r2SCAN+rVV10 predicts that a Hf substitutional on Ti (Hf_Ti) (next to 2 As, 3 Ga and 10 Ti) in hexagonal Ti10Ga3As3 (titanium gallium arsenide) in P-62m (1 in 20) has an energy of substitution of -0.11 eV.
HSE06 hybrid DFT gives Rb2MgI4 in I4/mmm a density of 3.758 g/cm^3, a mean nearest-neighbour distance of 3.130 Å, a length of lattice vector a of 5.834 Å, a cell length c of 18.25 Å and a mean interatomic distance between rubidium and its 9 nearest neighbouring atoms of 3.968 Å.
r2SCAN meta-GGA gives tetragonal La2Rh3AuGa4 intermetallic in P-4m2 a length of lattice vector a of 4.317 Å and a cell length c of 10.35 Å.
r2SCAN meta-GGA predicts that the (010) face of orthorhombic CuTiGe (copper titanium germanide) in Pnma (5.7 Å film) has a N(E) within ~0.2 eV of EF of 0.736 states/eV per atom.
r2SCAN meta-GGA predicts that a Sr substitutional on Ca (Sr_Ca) in tetragonal Ca2MgPd4Sb3 (calcium magnesium palladium antimonide) in P-4m2 (1 in 8) has an energy of substitution of -0.21 eV.
HSE06 hybrid DFT gives the (100) surface of B11 TiAu in P4/nmm (5.0 Å film) a work function of 3.75 eV.
PET-MAD-S 1.6 (machine-learned potential) gives a neutral Cu interstitial in Ga2Al4P3Sb3 in Pm (48-atom cell, from the pure elements) an E_f of 1.10 eV.
vdW-DF-cx gives a Pb substitutional on Ti (Pb_Ti) in hexagonal AsNTi2 in P63/mmc (1 in 16) (remark: doubtful: it includes the strain energy of another functional's geometry) an energy of substitution of 6.88 eV.
TM gives an Y substitutional on Sr (Y_Sr) (9-fold site) in orthorhombic Sr5Ag2Zn intermetallic in Fmmm (1 in 20) a N(E) within ~0.4 eV of EF of 0.861 states/eV per atom.
TM gives a (311)-oriented fcc Ag surface (4.9 Å film) (remark: doubtful: it includes the strain energy of another functional's geometry) a surface energy of 1.37 J/m². In the lab, Ag (Fm-3m) shows a mean surface energy of 1.13 J/m².
HISS predicts that tetragonal Mg2NbRh4In intermetallic in P4/mmm has a N(E) within ~0.4 eV of EF of 0.206 states/eV per atom.
r2SCAN meta-GGA gives monoclinic V2Sn3Se10 (vanadium tin selenide) in C2/m (remark: doubtful: it includes the strain energy of another functional's geometry) a ΔEf of -0.52 eV/atom.